DFT results

formula, symmetry, system, theory, result
tetragonal CsKWF6, P4/nmm, -, PET-MAD-S 1.6 (machine-learned potential), cell volume per atom 18.3 A^3/atom
δ-MoN, P63mc, -1% biaxial strain in the (0001) plane, PET-OMAD-S (machine-learned potential), E(ε) − E(0) 3.310 meV per atom; average in-plane stress (tensile positive) -5.541 GPa
rhombohedral GeSi4C5, R3m, under 3 GPa pressure, LDA, computed energy gap 0.00 eV
cubic MgZnAl4O8, F-43m, +1.5% (111) biaxial strain, PBEsol, direction-averaged hole mass mh (harmonic mean) 1.024 mₑ; E(ε) − E(0) 5.263 meV per atom; average in-plane stress (tensile positive) 6.141 GPa
orthorhombic ZrW2TiSi4, Pmm2, -, r2SCAN, electronic density of states near the Fermi level (within about 0.2 eV) 0.384 states/eV per atom
rhombohedral In6WO12, R-3, +0.5% strain applied along the [1-100] axis, HSE06@PBE, computed direct band gap 3.644 eV
PdWS4, Imma, -, PBEsol, cell volume per atom 19.3 A^3/atom
triclinic Mg2Zn2S2SeTe, P1, -1% (001) biaxial strain, PBE, computed energy gap 1.56 eV